When Np2PuS6 (space group Immm) is calculated with r²SCAN, the hole effective mass along b is 0.59 m_e, the a-axis hole effective mass is 3.3 m_e and the hole effective mass along [001] is 3.5 m_e.
When monoclinic NiGdB5O10 (space group P21/c, No. 14) is calculated with r²SCAN+U, the hole effective mass along b is 6.6 m_e, the mh* (⊥ ab plane) is 10 m_e and the a-axis hole effective mass is 22 m_e.
When rhombohedral Sn3RaBr8 (space group R-3m, No. 166) is calculated with r²SCAN+rVV10, the mh (∥ ab) is 1.5 m_e and the hole effective mass along [001] is 1.7 m_e.
When Rb2LiMnBr5 (space group Cmc21) is calculated with r²SCAN+U+rVV10, the a-axis hole effective mass is 3.0 m_e and the hole effective mass along b is 9.3 m_e.
We ran r²SCAN on zircon (ZrSiO4) and found that its mh (∥ ab) is 1.9 m_e and its hole effective mass along [001] is 6.0 m_e.
When tetragonal Zn2AcPN4 (space group I-42m, No. 121) is calculated with r²SCAN, the mh (∥ ab) is 0.80 m_e and the hole effective mass along [001] is 0.87 m_e.
We ran r²SCAN on monoclinic Cr5GaS8 (space group Cm, No. 8) and found that its hole effective mass along b is 2.4 m_e, its valence-band hole effective mass at an angle of 10° to a is 3.2 m_e and its mh at 10° to the (001) plane normal is 4.9 m_e.
We ran r²SCAN on trigonal AgIrRb2H6 (space group P-3m1, No. 164) and found that its hole effective mass along [001] is 4.6 m_e.
We ran r²SCAN on monoclinic BeKP (space group C2/m, No. 12) and found that its hole effective mass along b is 0.18 m_e, its hole effective mass at 2 degrees from the crystallographic c direction is 24 m_e and its hole mass 2° off the bc-plane normal is 45 m_e.
We ran r²SCAN+U on tetragonal MnCs3F7 (space group P4/mbm, No. 127) and found that its mh (∥ ab) is 2.1 m_e and its hole effective mass along [001] is 42 m_e.
We ran r²SCAN+rVV10 on triclinic CuAsO2 (space group P-1, No. 2) and found that its hole effective mass mh* at 23° to the [110] axis is 0.49 m_e, its hole effective mass mh* at 14° to the [10−1] axis is 2.5 m_e and its hole effective mass mh* at 9° to the [1−11] axis is 22 m_e.
When K(H3PO4)(H2PO4) (space group P21/c) is calculated with r²SCAN, the hole effective mass at 18 degrees from the crystallographic c direction is 6.6 m_e, the hole mass 18° off the bc-plane normal is 18 m_e and the hole effective mass along b is 28 m_e.